Simulation summary

## CaLaAgSe2S (#63)
r2SCAN+rVV10 results
band centre from the valence band top (filled shells, Se 4p): -1.94 eV
electrons per atom (filled shells, S 3p): 5.0
band centre from the valence band top (filled shells, S 3p): -2.70 eV

## NaCeCu2Cl8 (#2)
r2SCAN+U results
band centre from the valence band top (filled shells, Cl 3p): -2.79 eV

## CsAgUTe3 (#63)
r2SCAN+rVV10 results
band centre from the valence band top (filled shells, U 5f): -0.50 eV
electrons per atom (filled shells, Te 5s): 1.7
band centre from the valence band top (filled shells, Te 5s): -10.52 eV
electrons per atom (filled shells, Te 5p): 4.6
band centre from the valence band top (filled shells, Te 5p): -1.90 eV

## LaCuZnAs2 (#156)
r2SCAN meta-GGA results
band centre from the valence band top (filled shells, Zn 3d): -7.78 eV
electrons per atom (filled shells, As 4s): 1.6
band centre from the valence band top (filled shells, As 4s): -11.28 eV
electrons per atom (filled shells, As 4p): 4.2
band centre from the valence band top (filled shells, As 4p): -3.14 eV

## Ce2CuSbS5 (Ima2)
r2SCAN meta-GGA results
band centre from the valence band top (filled shells, Sb 5s): -9.43 eV
electrons per atom (filled shells, Sb 5p): 2.4
electrons per atom (filled shells, S 3p): 4.7
band centre from the valence band top (filled shells, S 3p): -3.62 eV

## NaTlAgCl3 (P21/m)
r2SCAN+rVV10 results
band centre from the valence band top (filled shells, Cl 3p): -1.93 eV

## Cs2LiLuBi2 (Ibam)
r2SCAN+rVV10 results
band centre from the valence band top (filled shells, Bi 6s): -9.83 eV
electrons per atom (filled shells, Bi 6p): 4.4
band centre from the valence band top (filled shells, Bi 6p): -1.18 eV

## Pb5CdBr12 (#12)
r2SCAN+rVV10 results
band centre from the valence band top (filled shells, Br 4p): -1.64 eV

## FrAuNpTe3 (Cmcm)
r2SCAN+rVV10 results
band centre from the valence band top (filled shells, Te 5s): -10.68 eV
electrons per atom (filled shells, Te 5p): 4.5
band centre from the valence band top (filled shells, Te 5p): -2.05 eV

## AgBi2SbS5 (Cmc21)
r2SCAN+rVV10 results
band centre from the valence band top (filled shells, Sb 5s): -8.52 eV
electrons per atom (filled shells, Sb 5p): 2.4
electrons per atom (filled shells, S 3p): 4.7
band centre from the valence band top (filled shells, S 3p): -2.98 eV

## BiMnIn2S6 (#11)
r2SCAN+rVV10 results
band centre from the valence band top (filled shells, In 5s): -6.04 eV
electrons per atom (filled shells, In 5p): 1.6
electrons per atom (filled shells, S 3p): 4.7
band centre from the valence band top (filled shells, S 3p): -2.17 eV

## Cs3InSe3 (#12)
r2SCAN+rVV10 results
band centre from the valence band top (filled shells, Se 4p): -0.81 eV

## RbBiZn2Br8 (#148)
r2SCAN+rVV10 results
band centre from the valence band top (filled shells, Zn 3d): -5.84 eV
electrons per atom (filled shells, Br 4p): 5.5
band centre from the valence band top (filled shells, Br 4p): -1.78 eV

## CeFeCl6 (#12)
r2SCAN+U+rVV10 results
band centre from the valence band top (filled shells, Cl 3p): -2.16 eV

## K3Bi5Cu2S10 (Pnnm)
r2SCAN+rVV10 results
band centre from the valence band top (filled shells, Cu 3d): -1.52 eV
electrons per atom (filled shells, S 3p): 4.8
band centre from the valence band top (filled shells, S 3p): -2.96 eV

## Rb3Sr2PaTe6 (#12)
r2SCAN+rVV10 results
band centre from the valence band top (filled shells, Te 5s): -9.38 eV
electrons per atom (filled shells, Te 5p): 4.9
band centre from the valence band top (filled shells, Te 5p): -0.98 eV

## Cs2SrPbBr6 (#123)
r2SCAN+rVV10 results
band centre from the valence band top (filled shells, Br 4p): -2.18 eV

## In3PS3 (#31)
r2SCAN+rVV10 results
band centre from the valence band top (filled shells, S 3p): -2.50 eV

## Sr2MnSnSe5 (#36)
r2SCAN+rVV10 results
band centre from the valence band top (filled shells, Se 4p): -2.06 eV

## Cs2Li2USe4 (#12)
r2SCAN+rVV10 results
band centre from the valence band top (filled shells, Se 4p): -2.08 eV

## Rb2CmCl5 (#62)
r2SCAN+rVV10 results
band centre from the valence band top (filled shells, Cl 3p): -1.24 eV

## Rb2SeBr2Cl4 (#139)
r2SCAN+rVV10 results
band centre from the valence band top (filled shells, Cl 3p): -1.89 eV

## Rb3Pb2SnCl9 (#164)
r2SCAN+rVV10 results
band centre from the valence band top (filled shells, Sn 5s): -5.40 eV
electrons per atom (filled shells, Sn 5p): 1.4
electrons per atom (filled shells, Cl 3p): 5.6
band centre from the valence band top (filled shells, Cl 3p): -3.65 eV

## Ag5PTe4Br2 (Amm2)
r2SCAN+rVV10 results
band centre from the valence band top (filled shells, Te 5p): -2.77 eV
electrons per atom (filled shells, Br 4p): 5.6
band centre from the valence band top (filled shells, Br 4p): -3.20 eV